Calculated properties

Formula & Space group & Case & Method & Remark & Formation energy E_f [eV] \\
\hline
TiWAl6 & P4/mmm & neutral W vacancy, 32-atom cell, chemical potentials of the pure elements & DFT (PBE) & - & 0.46 \\
BN & P-6m2 & neutral N vacancy (site 2 of 2), 48-atom supercell, B-rich conditions & PET-OMat-S (machine-learned potential) & doubtful: it includes the strain energy of another functional's geometry & 4.47 \\
Cu2ZnSnS4 & I-42m & neutral Zn-on-Sn antisite, 32-atom cell, from the pure elements & MACE-MPA-0+D3(BJ) (machine-learned potential) & - & 0.00 \\
CuAu7 & Fm-3m & neutral N interstitial, 32-atom cell, Au-rich & DFT (PBE) & - & 3.21 \\
GaAlAs2 & Cm & neutral As vacancy (site 6 of 6), 36-atom cell, chemical potentials of the pure elements & r2SCAN meta-GGA & - & 3.80 \\
HfZr3O8 & I-42m & neutral F at an interstitial site, 24-atom cell, chemical potentials of the pure elements & DFT (PBEsol) & doubtful: it includes the strain energy of another functional's geometry & 0.24 \\
La2Al2I & P63/mmc & neutral La vacancy, 30-atom cell, chemical potentials of the pure elements & DFT (PBEsol) & - & 2.77 \\
GaSc3O6 & R-3 & neutral Sc vacancy (site 2 of 2), 40-atom cell, from the pure elements & DFT (PBE) & - & 12.28 \\
Bi2GeO5 & Cmc21 & neutral Bi vacancy, 32-atom cell, from the pure elements & r2SCAN+rVV10 & doubtful: it includes the strain energy of another functional's geometry & 7.51 \\
GeSi2 & C2/m & neutral Ge vacancy, 36-atom supercell, Si-rich conditions & DFT-LDA & doubtful: it includes the strain energy of another functional's geometry & 3.77 \\
SnGe2SeTe2 & Cm & neutral antisite Te on the Ge sublattice (site 2 of 2), 24-atom cell, chemical potentials of the pure elements & DFT (PBE) & doubtful: it includes the strain energy of another functional's geometry & 1.37 \\
MgCd3O4 & P-43m & neutral H at an interstitial site, 32-atom cell, chemical potentials of the pure elements & DFT (PBE) & doubtful: it includes the strain energy of another functional's geometry & 0.10 \\